Computed values

Crystal & Space group & Case & Functional & Remark & Result \\
\hline
InGaZnO$_{4}$ in a low-density amorphous state at 5.53 g/cm³ & - & O atom (bonded to 2 In and 1 Ga; 3.77 Å from the defect) at an O vacancy (charge 0; the missing O was bonded to 2 In and 1 Ga; nearest metals Ga at 1.8 Å, In at 1.8 Å, In at 2.7 Å, Ga at 2.9 Å and Zn at 3.3 Å) & DFT (r2SCAN) & not checked against measurements; a learned potential made the glass; with the core hole its sign may differ & initial-state oxygen 1s core-electron binding energy minus its mean value in the film without defects 0.08 eV; O 1s binding energy shift in the initial-state approximation, relative to the same atom without the defect 0.14 eV \\
α-cristobalite SiO$_{2}$(101) with 4.9 ≡Si-OH per nm² (one OH per surface Si bearing it) & - & etch step (*O)3Si(OH) + HF(g) → (*O)2SiF(OH) + *OH (HF breaking the Si-O back bond), periodic surface cell, 1.63 nm² in area & HSE06-D3(BJ)//r2SCAN+rVV10 & not checked against measurements & binding energy of the reactant on the surface before reaction (negative if bound) -0.67 eV; energy of reaction, separated reactants to product 0.18 eV; reaction energy relative to the separated reactants, at the most favorable site found -0.34 eV \\
monoclinic hafnium(IV) oxide & P2$_{1}$/c, No. 14 & Co interstitial defect ($\mathrm{Co_{i}}$), charge +3, spin 1, about Ci symmetry, nucleus: Hf with 7 O at 2.01 to 2.30 Å, 4.72 Å from the atom with the most spin, mean of 2 alike & PBEsol on HSE06 geometries & hardly checked against measurements for such a metal; another electronic state than HSE06's; the isotropic part lacks core polarization & ¹⁷⁷Hf Fermi contact hyperfine interaction 0.46 MHz; ¹⁷⁷Hf anisotropic hyperfine parameter b (A∥ = a + 2b) 0.59 MHz \\
Ru(0001), with a quarter layer of O in hcp hollows (2×2) & - & surface Ru atom (bonded to H and 9 Ru, and to B of the adsorbate; 1.2 Å below the adsorbate-free surface's top heavy atom; one of 2 alike) beside reacted BH3 (split into BH2 (on O and Ru) and H (on Ru)), coverage 0.99 per nm² & r2SCAN on r2SCAN+rVV10 geometries & other products may be lower & ground-state Bader charge of Ru 0.04 e; Bader charge on Ru in the core-hole state, including the charge of the hole -0.26 e; spread of initial-state Ru 3d5/2 binding-energy shifts over like sites (maximum minus minimum) 0.20 eV \\